Computed values

RPBE ΔSCF on r²SCAN+rVV10 geometries run on clean (001)-oriented C54 TiSi2 surface, surface Si atom (bonded to Si and 4 Ti, and to Mo of the adsorbate; level with the adsorbate-free surface's top heavy atom; one of 2 alike) beside reacted MoCl5 (split into Cl3Mo (on Si and Ti) and 2 × Cl (on Ti)), coverage = 0.64/nm2 (remark: its lab check passed, but had no case like this; the thin slab distorts; the surface is metastable, as it has a lower form; may be in another magnetic state; other products may be lower) finished: BE(Si 2p3/2) relative to the Fermi edge with single-line experimental calibration = 98.95 eV, Si 2p3/2 relative binding energy (substrate line set to zero) = -0.12 eV
r²SCAN ΔSCF on r²SCAN+rVV10 geometries run on Si0.5Ge0.5(100)(2×1) surface with one chlorine atom bonded to each end of every dimer, surface Si atom (bonded to 2 Si and Ge, and to F of the adsorbate; 3.5 Å below the adsorbate-free surface's top heavy atom) beside reacted F2 (split into 2 × F (on Si)), coverage = 0.82/nm2 (remark: one random arrangement of the alloy; other products may be lower) finished: Si 2p3/2 binding energy (referenced to the vacuum level of the adsorbate-free surface, calibrated to one measured line) = 106.32 eV, Si 2p3/2 relative binding energy (substrate line set to zero) = 1.01 eV, ΔBE_initial(Si 2p3/2) vs. substrate peak = 0.63 eV, relaxation contribution to the Si 2p3/2 chemical shift with respect to the substrate peak = 0.38 eV
r²SCAN ΔSCF on r²SCAN+rVV10 geometries run on Si(111), with one Cl on each top Si atom, Si atom (in SiH3; bonded to 3 H, and to Cl of the surface) of reacted Si2H6 (split into SiH3 (on Si) and ClH3Si (with Cl from the slab, with no bond to the surface)), coverage 0.87 per nm² (remark: its lab check passed, but had no case like this; other products may be lower) finished: Si 2p3/2 binding energy (referenced to the vacuum level of the adsorbate-free surface, calibrated to one measured line) = 107.02 eV, Si 2p3/2 relative binding energy (substrate line set to zero) = 1.95 eV, ΔBE_initial(Si 2p3/2) vs. substrate peak = -0.28 eV, relaxation contribution to the Si 2p3/2 chemical shift with respect to the substrate peak = 2.23 eV
PBEsol ΔSCF on r²SCAN+rVV10 geometries run on α-quartz SiO2(0001) with 9.7 geminal silanols per nm², Si atom (in SiH3; bonded to 3 H, and to O of the surface) of the adsorbed product of the step O-H* + SiH3(NiPr2) → O-SiH3* + HNiPr2, coverage 0.70 per nm² (remark: its lab check passed, but had no case like this; the product may have lower forms) finished: Si 2p3/2 binding energy (referenced to the vacuum level of the adsorbate-free surface, calibrated to one measured line) = 107.26 eV, Si 2p3/2 relative binding energy (substrate line set to zero) = -1.17 eV